Crystal, Symmetry, System, Theory, Remark, Result
TiBr4 adsorbed on Al-terminated γ-TiAl(110) precovered with 17.5 Al per nm², -, A = 1.37 nm², r2SCAN+rVV10//rev-vdW-DF2, the same calculation in rev-vdW-DF2 missed its lab check on clean surfaces; the energy of spin polarization is rev-vdW-DF2's; the slab's lower magnetic state isn't used, ΔE_ads (negative for stable adsorption) -1.93 eV; coverage-induced change in adsorption energy from the clean surface (positive if weaker) 0.62 eV
bare MgO(100), -, "reaction Mg* + 2 HCl(g) + 2 NMe3(g) → Mg vacancy holding 2 H + MgCl2(NMe3)2(g) at a top Mg atom (originally bonded to 5 O), 1.41 nm² cell", RPBE//r2SCAN+rVV10, not checked against measurements, overall ΔE per removed atom -0.84 eV
(111) face of β-PbF₂, -, "reaction Pb(NH3)* + 2 F* → Pb vacancy + PbF2(NH3)(g) at a top Pb atom (originally bonded to 7 F), cell area 1.35 nm²", r2SCAN+rVV10, not checked against measurements; the vacancy's form may be peculiar to r2SCAN+rVV10, energy cost of releasing the etch product from the surface into the gas phase 2.42 eV
dissociation of adsorbed Si₃H₈ into adsorbed SiH₃SiH₂ and SiH₃ on the Si-terminated (111) surface of C54 TiSi₂ carrying 1.7 C₆H₆ per nm², -, A = 1.82 nm², harmonic transition-state theory on optB88-vdW//rev-vdW-DF2, the same calculation in rev-vdW-DF2 missed its lab check on clean surfaces' barriers, "common logarithm of the rate constant of the back reaction in s⁻¹ per site, at 300 °C and unit coverages 0.7; decadic logarithm of the reactive sticking coefficient at 300 °C in the absence of blocking by the layer -7.1"
α-quartz silicon(IV) oxide, P3₂21, "F-Mg pair (F(O)–Mg(Si)), total magnetic moment 0 μB for q = +1 and 1 μB for q = 0", r2SCAN, it has rearranged away from the named sites; the spin is unsure; one vibration describes it poorly; one charge would lose its carrier to a band; from an extrapolated curve; such values missed their lab check, "HR factor, q = +1, starting at the q = 0 geometry 20"
half-monolayer (2×1) phase of O in triply coordinated sites on Mo(110), -, "N atom (in C8H24N4Ta; bonded to 2 C and Ta; one of 3 alike) of reacted Ta(NMe2)5 (split into C8H24N4Ta (on Mo and O) and C2H6N (on Mo)), at a coverage of 0.89/nm²", RPBE ΔSCF on r2SCAN+rVV10 geometries, not checked against measurements; other products may be lower; the hole is probably overscreened in this small cell, "core-level N 1s binding-energy shift (relative to N bonded to 2 C and Ta in gaseous Ta(NMe2)5, a mean over 5 such atoms, after adding the adsorbate-free surface's work function) 0.52 eV"
amorphous In-Ga-Zn oxide (In:Ga:Zn = 1:3:6), -, "Ga atom (neighbours O at 1.82, 1.85 and 1.90 Å; H at 1.64 Å; nearest metal Ga at 3.03 Å; 1.64 Å from the defect) at an O vacancy holding one H (charge -1; as H on metal; the missing O was bonded to 1 Ga and 2 Zn; nearest metals Ga at 1.8 Å, Zn at 1.9 Å, Zn at 2.5 Å, Ga at 2.9 Å and Zn at 3.4 Å)", r2SCAN ΔSCF, "not checked against measurements; a learned potential made the glass; it may ionize in a larger cell; metals trap two of the electrons, and in HSE06 such forms are almost never as stable as charge +1; without the cell's charged background, about 0.2 eV higher per unit of positive charge", Ga 2p core-level binding energy shift relative to the Ga average in the defect-free film -0.20 eV
"In-Ga-Zn oxide (amorphous, 2:1:3 metal atomic ratio)", -, "O atom (bonded to 1 In, 1 Ga and 1 Zn; 3.98 Å from the defect) at an O vacancy holding one H (charge -1; as H on metal; the missing O was bonded to 1 In and 2 Zn; nearest metals Zn at 1.2 Å, In at 1.8 Å, Zn at 2.0 Å, Zn at 3.2 Å and Zn at 3.3 Å)", r2SCAN, "such values missed their lab check; a learned potential made the glass; it may ionize in a larger cell; metals trap two of the electrons, and in HSE06 such forms are almost never as stable as charge +1", ¹⁷O QCC (C_Q) 5.14 MHz; quadrupolar asymmetry 0.47
rhombohedral platinum cobalt oxide, R3̄m, "(101̄0)-oriented single crystal, current in the (101̄0) plane at 90° to [1̄21̄0], completely diffuse boundary scattering at the surfaces", r2SCAN + a Boltzmann size-effect model, not checked against measurements; its bulk resistivity comes from a calculation that missed its lab check, resistivity of a 5 nm wide square wire at 295 K 147000 μΩ cm; resistivity of a 10 nm wide square wire at 295 K 75200 μΩ cm; resistivity of a 20 nm wide square wire at 295 K 39600 μΩ cm
CuCl₂ (bulk), C2/m, etch reaction CuCl2(s) + CH3SH(g) → CuCl(SCH3)(g) + HCl(g), r2SCAN+rVV10, -, overall ΔE per removed atom 1.79 eV
"Si(100)-p(2×2) (clean, buckled dimers)", -, "band of the C-C stretch of CH bonded to two C and Hf (mixed with the rock of CH3 bonded to N; the lower in wavenumber of 2 such; one mode per cell) at the reacting site after the step HfCp(NMe2)3 → Hf(C5H5)(NMe2)2* + NMe2*, simulation cell of 1.2 nm²", rev-vdW-DF2, not checked against measurements; the product may have lower forms, per-cell infrared absorption intensity for light polarized normal to the surface 0.0 km/mol
(001)-oriented anatase TiO₂ after surface hydroxylation (4.7 × 10¹⁴ terminal OH groups/cm²), -, "O atom (in CHO2; bonded to C, and to Ti of the surface; one of 2 alike) of the adsorbed product of the step OH* + HCOOH → O2CH* + H2O, at a coverage of 0.78/nm²", HSE06 ΔSCF on r2SCAN+rVV10 geometries, the real surface's full reconstruction is left out; the product may have lower forms, "E_B(O 1s) (adsorbate-free surface E_vac = 0, calibrated to one experimental line) 538.16 eV; XPS chemical shift of O 1s from the substrate component 2.41 eV"